Computed values

compound; space group; method; remark; excess enthalpy over a mechanical mixture of P4/mmm Pd₂AuZn and P4/mmm Pd₂CuZn [meV/atom]
Pd₆Cu₂AuZn₃; Cmmm, No. 65; AM05; doubtful: it includes the strain energy of another functional's geometry; 17.77